First-principles data

low-cristobalite SiO₂(101) (single-silanol coverage: 4.9 nm⁻²), band of the Mo-N stretch of N bonded to two C and Mo (3 modes per cell) at the reacting site before the step O-Mo(NMe2)3* → O-MoH(NMe2)2* + MeN=CH2 (earlier: Mo(NMe2)4 binds at O-H and loses NMe2 as HNMe2), lateral cell size 1.6 nm² by r²SCAN+rVV10 -> mean length of the bonds involved in the stretch 1.935 angstrom, interatomic force constant along the bond axis, from the Cartesian Hessian 18.3 eV/Å²